{"compound": "F₁₂Ga₃Na₂Zn", "space_group": "#2", "method": "r2SCAN", "enthalpy of formation [eV atom⁻¹]": -2.73}
{"compound": "Mo₃Re₃Tc₂Zr₄", "space_group": "#166", "method": "r2SCAN", "enthalpy of formation [eV atom⁻¹]": -0.28}
{"compound": "Al3NbO6", "space_group": "P63/mmc", "method": "r2SCAN+rVV10", "enthalpy of formation [eV atom⁻¹]": -3.13}
{"compound": "Rb2InGaTe4", "space_group": "I-42m", "method": "r2SCAN+rVV10", "enthalpy of formation [eV atom⁻¹]": -0.87}
{"compound": "BSc", "space_group": "#63", "method": "r2SCAN+rVV10", "enthalpy of formation [eV atom⁻¹]": -0.59}
{"compound": "O₁₂W₃Y₂", "space_group": "#32", "measured": "O12W3Y2 (Pbcn): formation enthalpy = -4740 kJ/mol", "method": "r2SCAN", "enthalpy of formation [eV atom⁻¹]": -2.85}
{"compound": "(NO2)MoOF5", "space_group": "Cm", "method": "r2SCAN+rVV10", "enthalpy of formation [eV atom⁻¹]": -1.82}
{"compound": "AgRbSiTe₃", "space_group": "#198", "method": "r2SCAN+rVV10", "enthalpy of formation [eV atom⁻¹]": -0.37}
{"compound": "InLi₃O₄Sr₂", "space_group": "#160", "method": "r2SCAN", "enthalpy of formation [eV atom⁻¹]": -2.09}
{"compound": "FN₂Ti₂", "space_group": "#12", "method": "r2SCAN", "enthalpy of formation [eV atom⁻¹]": -2.18}
{"compound": "Ca₃IrLa", "space_group": "#123", "method": "r2SCAN", "enthalpy of formation [eV atom⁻¹]": -0.33}
{"compound": "Na2ZnPbSn4", "space_group": "P1", "method": "r2SCAN", "enthalpy of formation [eV atom⁻¹]": -0.14}